Formula & Theory & Remark & Result \\
\hline
MoGe$_{2}$(100)/BAsO$_{4}$(100) & r2SCAN+rVV10 & - & shortest nearest-neighbor distance across the interface 1.93 Å; dipole potential step across the interface -0.727 eV \\
CuAl(11-2)/Ba$_{2}$ZnN$_{2}$(110) & r2SCAN+rVV10 & this method failed a lab check: work of separation & work per unit area to separate the interface into two free surfaces 1.35 J/m² \\
MgCl2 on Bi2Se3 & HSE06 with r2SCAN's spin-orbit shift & - & theoretical E$_{g}$(Bi$_{2}$Se$_{3}$) 0.915 eV; theoretical E$_{g}$(MgCl$_{2}$) 7.44 eV \\
RuO$_{2}$(101)/TaS$_{2}$(0001) & r2SCAN+rVV10 & - & work per unit area to separate the interface into two free surfaces 0.422 J/m²; shortest nearest-neighbor distance across the interface 2.69 Å; Φ(RuO$_{2}$) − Φ(TaS$_{2}$) -0.745 eV \\